Task: estimate the optB88-vdW result for ZrWMo2S8 [Pmm2].
Answer: ΔEf -1.13 eV per atom

Task: estimate the HSE06@PBE result for InGa7Se4S4 [Cm] (+1% uniaxial strain along [010]).
Answer: calculated band gap 1.74 eV